Computed values

[r2SCAN+rVV10] RuNiSi2 in Pmn2_1, constrained to the RuNiGe2 lattice: calculated Eg = 0.0 eV